perovskite BaZrO3 ((001) film at +3% biaxial strain, space group Ima2) was studied in r2SCAN+rVV10 (remark: not checked against measurements; its symmetry isn't settled), where its mean bond length of Ba equals 3.000 Å, its shortest bond of Ba equals 2.922 Å, its effective coordination number of Ba equals 11.8, its largest displacement of Ba from its ideal site equals 0.02 Å, its mean bond length of Zr equals 2.125 Å and its shortest bond of Zr equals 2.069 Å.
a perovskite (BaTiO3)_8 cell with 1 O missing and Ba occupying 1 of the Ti positions (most stable of the configurations tested, unstressed, monoclinic Cm) was studied in r2SCAN+rVV10 (remark: not checked against measurements), where its mean bond length of Ba equals 2.818 Å, its shortest bond of Ba equals 2.533 Å, its effective coordination number of Ba equals 9.3, its largest displacement of Ba from its ideal site equals 0.53 Å, its mean bond length of Ti equals 1.879 Å and its shortest bond of Ti equals 1.709 Å.